formula  system  functional  remark  ΔE_diss(0 K) [eV]
the gas-phase dissociation AsOBr3⁻ → AsBr3⁻ + O  -  ωB97M-V//ωB97X-D3(BJ)  not checked against measurements  4.05
gas-phase unimolecular decomposition of the CH3CHFCH3 cation to CH3CFCH3 + H⁺  parent molecule: 2-fluoropropane  ωB97M-V//ωB97X-D3(BJ)  not checked against measurements  6.80
formation of the Mo(CO)3(PF3)⁻ product ion from gas-phase Mo(CO)4(PF3)⁻ by CO loss  -  ωB97M-V//ωB97X-D3(BJ)  not checked against measurements  1.82
gas-phase dissociation SnEtCl⁻ → SnCl + C2H5⁻  -  ωB97M-V//ωB97X-D3(BJ)  not checked against measurements  3.63
[CHFCl2]⁻ (loose complex) → H⁻ + CFCl2 in the gas phase  -  ωB97M-V//ωB97X-D3(BJ)  not checked against measurements  4.07
the gas-phase dissociation HNO3⁻ (much stretched) → NO3⁻ + H  parent molecule: nitric acid  ωB97M-V//ωB97X-D3(BJ)  not checked against measurements  1.19
gas-phase dissociation SiCl2(NMe2)⁺ → SiCl(NMe2) + Cl⁺  -  ωB97M-V//ωB97X-D3(BJ)  not checked against measurements  9.01
gas-phase dissociation GaMe(Me-amd)⁺ → GaMe⁺ + Me-amd  Me-amd: N,N'-dimethylacetamidinato  ωB97M-V//ωB97X-D3(BJ)  not checked against measurements  4.91
gas-phase dissociation GeCl(NMe2)2⁺ → Ge(NMe2)2⁺ + Cl  -  ωB97M-V//ωB97X-D3(BJ)  not checked against measurements  3.10
gas-phase dissociation Co(acac)2⁺ → Co(acac)⁺ + acac  acac: acetylacetonato  ωB97M-V//ωB97X-D3(BJ)  not checked against measurements  3.38
gas-phase dissociation HfCpH2⁺ → HfCpH⁺ + H  -  ωB97M-V//ωB97X-D3(BJ)  not checked against measurements  3.02
gas-phase unimolecular decomposition of the SF5Br cation to SF4Br + F⁺  -  ωB97M-V//ωB97X-D3(BJ)  not checked against measurements; a species has a lower, rearranged form  10.76
dissociation of Co(CO)2(NO)(OH2)⁺ into Co(CO)(NO)(OH2) and CO⁺ in the gas phase  -  ωB97M-V//ωB97X-D3(BJ)  not checked against measurements; spin-contaminated  8.51
the gas-phase dissociation GaFCl⁺ → GaF + Cl⁺  -  ωB97M-V//ωB97X-D3(BJ)  not checked against measurements  6.15
gas-phase dissociation Se(NH2)(NEtMe)⁺ → Se(NEtMe) + NH2⁺  -  ωB97M-V//ωB97X-D3(BJ)  not checked against measurements; the ion is at best metastable  6.00
F⁻ + HfF(OH)2 dissociation channel of isolated HfF2(OH)2⁻  -  ωB97M-V//ωB97X-D3(BJ)  not checked against measurements; the ion is at best metastable; a dipole-bound anion wouldn't show in this basis  3.32
gas-phase dissociation Sc(SiMe3)Cl2⁺ (rearranged) → ScCl2⁺ + SiMe3  -  ωB97M-V//ωB97X-D3(BJ)  not checked against measurements  2.16
gas-phase dissociation GaBr3(SMe2)⁺ → GaBr3 + Me2S⁺  -  ωB97M-V//ωB97X-D3(BJ)  not checked against measurements  0.35
gas-phase dissociation Ta(NEt)F3⁺ → TaF3 + NEt⁺ (rearranged)  -  ωB97M-V//ωB97X-D3(BJ)  not checked against measurements  3.24
Sb(NH2)3⁺ → Sb(NH2)2⁺ + NH2 (gas phase)  -  ωB97M-V//ωB97X-D3(BJ)  not checked against measurements  1.17
dissociation of IrOI⁻ into IrO⁻ and I in the gas phase  -  ωB97M-V//ωB97X-D3(BJ)  not checked against measurements; a ground state's spin is unsure  3.52
the gas-phase dissociation SiMe(NMe2)3⁺ → SiMe(NMe2)2 + NMe2⁺  -  ωB97M-V//ωB97X-D3(BJ)  not checked against measurements; a ground state's spin is unsure; the ion is taken intact, though it has a lower isomer  5.81
dissociation of Sn(O)H⁻ into SnO⁻ and H in the gas phase  -  ωB97M-V//ωB97X-D3(BJ)  not checked against measurements  2.47
gas-phase dissociation IrCp(CO)2⁺ → IrCp(CO)⁺ + CO  -  ωB97M-V//ωB97X-D3(BJ)  not checked against measurements; far from the other functionals  2.33